Compound, Space group, Functional, Formation enthalpy [eV atom⁻¹]
LuPdGa, "Pnma, orthorhombic", r²SCAN, -0.92
Ir3Sn5, "P21/c, monoclinic", r²SCAN, -0.21
Sr2Zn3, Cmcm, r²SCAN, -0.23
Y5CuTe4, "I4/m, tetragonal", r²SCAN, -1.29
SbTeS3, "P21/m, monoclinic", r2SCAN+rVV10, -0.05
ScIn3S6, I41/amd, r²SCAN, -1.10
Ba2Ti3O8, P4bm, r²SCAN, -3.31
ZnGaPS, R3m, HSEsol, -0.71